Calculated properties

Crystal	Space group	System	Theory	Remark	Maximum zone-center phonon frequency (no LO-TO splitting) [cm-1]
LaYCuZn	F-43m	on the lattice of LaYAgZn	PBEsol+SOC	without LO-TO splitting	123
AlGaS₃	No. 9	uniaxial ε_[001] = +1.5%, ε_⊥ = 0	PBEsol	without LO-TO splitting	490